Simulation summary

- molecule of N$_2$ occupying an interstice in an amorphous oxide of In and Ga in the atomic ratio 1:5, charge 0, incorporated as molecular N$_2$, both N ends free of metal bonds: r2SCAN meta-GGA (remark: a learned potential made the glass) N–N bond length 1.097 Å, highest harmonic LVM wavenumber of the defect in a rigid host 2348 cm^-1, avg. Bader charge per atom of that N -0.07 e